Simulation summary

[hybrid DFT (HSE06)] tetragonal LaIrGa5 (P4/mmm, #123): near-Fermi-level density of states (DOS, window half-width ≈ 0.2 eV) = 0.274 states/eV per atom, G_Hill = 58.54 GPa, polycrystalline Young's modulus (Hill) = 145.0 GPa, c11 = 187.5 GPa, c12 = 36.63 GPa, c13 = 51.99 GPa
[r2SCAN+rVV10] hexagonal ScZrNi4Al2 (P-6m2, #187): near-Fermi-level density of states (DOS, window half-width ≈ 0.2 eV) = 0.717 states/eV per atom
[r2SCAN+rVV10] Heusler NbNi2Ga (Fm-3m, #225): near-Fermi-level density of states (DOS, window half-width ≈ 0.2 eV) = 0.564 states/eV per atom, Fermi velocity averaged over the Fermi surface = 3.513 10⁵ m/s
[hybrid DFT (HSE06)] tetragonal SrMgGa2Al (I-4m2, #119): near-Fermi-level density of states (DOS, window half-width ≈ 0.2 eV) = 0.223 states/eV per atom